Calculated properties

Crystal, System, Theory, Remark, "Change in the cell's outward dipole (at the transition state, from the surface before the step) [e Å]"
α-cristobalite SiO2(101) with 4.9 single silanols per nm², "reaction O-BCl2* + N2H4 → O-BCl(NHNH2)* + HCl (co-reactant's ligand exchange; following O-H* + BCl3 → O-BCl2* + HCl; the grafted B is bonded to one O of the surface), 1.63 nm² cell", r2SCAN+rVV10, the saddle covers only part of the step, 0.24